[r2SCAN+rVV10 shifted to the HSE06 gap] KCeSiS4 (space group P21/m): zero-frequency electronic refractive index = 2.02, clamped-ion dielectric permittivity ε(∞) = 4.09, n at 589 nm = 2.07, long-wavelength birefringence = 0.064, birefringence Δn at 589 nm = 0.073, Abbe's number = 30
[r2SCAN] Ru2IrGa3 (space group P4/mmm): density of states at the Fermi level with spin-orbit coupling = 0.60 per eV per atom
[r2SCAN+U] Fe2(PO4)3 (space group R-3c): shear modulus G = 33.2 GPa, Young modulus = 88.2 GPa, Poisson's coefficient ν = 0.33, calculated density = 2.69 g/cm3, bulk modulus −V(∂P/∂V) = 80.1 GPa, Ranganathan–Ostoja-Starzewski anisotropy index = 1.5
[r2SCAN+rVV10] La3YSe4 (space group Cmmm): small-sphere absorption in water over the 400–700 nm range = 40 μm²/μm³, small-sphere absorption in water over the 700–1350 nm range = 15 μm²/μm³
[r2SCAN] La2SbS5Br (space group Pnma): energy above the convex hull = 0.0 meV per atom, cohesion energy = 4.58 eV atom⁻¹, calculated density = 4.77 g/cm3, ΔEf with SOC = -1.628 eV atom⁻¹
[r2SCAN] Sr3Au2Ga4 (space group C2/m): interband imaginary permittivity ε″ at 0.5 eV = 63, interband imaginary permittivity ε″ at 0.75 eV = 32, interband imaginary permittivity ε″ at 1 eV = 25, interband imaginary permittivity ε″ at 1.25 eV = 17, interband imaginary permittivity ε″ at 1.5 eV = 21, interband imaginary permittivity ε″ at 2 eV = 12
[r2SCAN shifted to the HSE06 gap] marcasite-type RuP2 (space group Pnnm): index of refraction along a at a wavelength of 589 nm = 5.03, n (E ∥ b, λ = 589 nm) = 4.88, real part of the refractive index for E ∥ c at 589 nm = 4.22
[r2SCAN+U] VB2O4 (space group C2/c): modulus of the boron nuclear quadrupole coupling e²Qq/h = 0.594 MHz, highest pure quadrupole resonance frequency of boron = 0.320 MHz
[r2SCAN] AmHP4O12 (space group P-1): mean Bader atomic volume of americium = 17.9 Å^3, mean Bader atomic volume of hydrogen = 1.4 Å^3, mean Bader atomic volume of phosphorus = 2.8 Å^3, mean Bader atomic volume of oxygen = 16.5 Å^3
[r2SCAN] Y2IrAu (space group P4/mmm): interband imaginary permittivity ε″ at 3 eV = 8.5, interband imaginary permittivity ε″ at 5 eV = 9.4
[r2SCAN] Sc5Rh4In (space group P4/mmm): reflectivity at 450 nm = 36 %, reflectivity at 550 nm = 44 %, reflectivity at 633 nm = 52 %, reflectivity at 650 nm = 53 %
[r2SCAN+rVV10] AgSbSe2 (space group C2/c): elastic modulus c44 = 2.8 GPa, elastic modulus c55 = 18.1 GPa, elastic modulus c66 = 27.3 GPa, elastic modulus c15 = -12.1 GPa, elastic modulus c25 = -12.4 GPa, elastic modulus c35 = 0.0 GPa
[r2SCAN+U] Yb2CuPo2O6(SO4)2 (space group P-1): formation energy from the elements = -1.94 eV atom⁻¹
[r2SCAN] Na2LaHgF8 (space group P-1): magnetic moment per atom = 0.08 Bohr magnetons per atom
[r2SCAN] NaSrMnH6 (space group F-43m): electron effective mass m* = 3.40 m0
[r2SCAN] Pd2PtBi2 (space group R-3m): Drude plasma frequency = 6.10 eV, rms Fermi velocity ⟨v_F²⟩^(1/2) = 8.47 ×10⁵ m/s, resistivity–mean free path product (ρλ) = 11.5 ×10⁻¹⁶ Ω m², lowest free-carrier plasma energy = 5.45 eV, largest principal plasma frequency = 6.41 eV, resistivity scaling figure of merit ρλ for the best axis = 10.4 ×10⁻¹⁶ Ω m²